Computed values

We ran Boltzmann equation in r²SCAN on Sr3(BO3)P [P6_3/mmc] and found that its off-diagonal share of κ_lat at 300 K with the r2SCAN meta-GGA is 5.88 %, its κ_L,max/κ_L,min at 300 K (r2SCAN, BTE) is 1.04, its lowest principal lattice thermal conductivity at 300 K from the phonon Boltzmann equation with r2SCAN force constants is 2.93 W/(m·K), its r2SCAN average phonon linewidth-to-frequency ratio at 300 K is 2.3 % and its BTE-calculated mean phonon thermal conductivity κ_ph at 300 K using the r²SCAN functional is 3.01 W/(m·K).
When tetraindium tritelluride [Pnnm] is calculated with r²SCAN+rVV10, the phononic thermal conductivity κ_ph parallel to the crystallographic a axis at 300 K from the BTE at the r2SCAN level is 0.61 W/(m·K), the κ_lat,b (300 K, BTE, r2SCAN) is 0.49 W/(m·K), the c-axis lattice thermal conductivity at 300 K from the Boltzmann transport equation with r2SCAN is 0.91 W/(m·K), the κ-weighted median phonon MFP (r2SCAN, BTE, 300 K) is 29.5 nm, the κ_L (avg., isotopically pure, 300 K, r2SCAN-BTE) is 0.67 W/(m·K) and the four-phonon contribution to the total scattering rate of heat-carrying phonons at 300 K (BTE, r2SCAN) is 16.8 %.
When K3Nd(PO4)2 [P21/m] is calculated with the Bethe-Salpeter equation for an X-ray absorption spectrum (on r²SCAN's bands), the σ_abs at the first P K-edge XAS peak (BSE) is 0.69 Mb.
When Sr2Ta5O9 [P4/mmm] is calculated with r2SCAN, the root-mean-square band velocity at E_F is 6.19 10⁵ m/s, the plasma frequency ω_p along a is 3.81 eV, the plasma frequency along the b axis is 3.81 eV and the plasma frequency ω_p along c is 1.12 eV.
We ran r2SCAN on Sc6Zr2N [C2/c] and found that its bulk modulus is 75 GPa.
When Ag2InGaO4 [P-3m1] is calculated with HSE06, the maximum directional lattice thermal conductivity κ_lat at T = 300 K (BTE with HSE06 force constants) is 16.43 W/(m·K).
When SmIO5 [C2/c] is calculated with HSE06 (remark: 4f levels left out), the calculated band gap E_g is 3.14 eV.
When Mg2ZnSe2S [Cmc2_1] is calculated with AMSET without the carriers' screening of phonons (r²SCAN's bands fitted to HSE06's, with spin-orbit coupling), the Fröhlich scattering fraction for electrons in the impurity-free crystal at 600 K is 94 %, the n-type power factor anisotropy at 600 K (AMSET, best-axis peak over worst-axis value at the same doping) is 1.1, the maximum n-type power factor along the best axis at 600 K (AMSET) is 3.3 μW/(cm K²), the electrical conductivity at an electron concentration of 10¹⁹ cm⁻³ and 600 K (AMSET) is 76 S/cm and the electron mobility at n = 10¹⁹ cm⁻³ and 600 K (AMSET) is 47 cm² V⁻¹ s⁻¹.
In experiments on HgAl2S4 (I-4), the density is 4.08 g/cm³ (defect chalcopyrite, 298 K). When defect chalcopyrite HgAl2S4 is calculated with r2SCAN, the density is 3.99 g/cm^3, the E_hull (compound itself excluded from the hull) is -31 meV per atom and the atomisation energy per atom is 3.77 eV/atom.
We ran r2SCAN on ScNiB2 [Pnma] and found that its G is 148 GPa and its E-modulus is 355 GPa.
When clinopyroxene CaCoGe2O6 is calculated with r²SCAN+U, with HSE06's ε∞, the highest zone-centre vibrational frequency including the LO shift is 872 cm-1 and the zero-frequency birefringence is 0.192.
When Cu2ZnSnSe4 (I-4) is measured, the density is 5.68 g/cm³ (tetragonal, experimental). When kesterite-type CZTSe is calculated with r2SCAN, the density is 5.63 g/cm^3, the E_hull (compound itself excluded from the hull) is 6 meV per atom and the atomisation energy per atom is 3.30 eV/atom.
We ran r2SCAN on YFe5Ga7 [Imm2] and found that its net spin moment is 0.89 μB/atom.
When ordered Cu3Ta0.5Nb0.5Se4 [F-43m] is calculated with r2SCAN, the ΔE_f is -0.60 eV/atom.
When BaSrO2 [R-3m] is calculated with r²SCAN with the gap of HSE06, with independent particles, the k_film(193 nm) is 0.41 and the Re(ñ) of the film at 193 nm is 2.18.
We ran r2SCAN on Tm2O2(CN2) [P-3m1] and found that its bulk modulus is 143 GPa.